First-principles data

At the r²SCAN level, interstitial Ag in TaReO6 (P21) (remark: may include the filling of a band) shows a binding energy of an extra silver atom to the host lattice of -0.27 eV.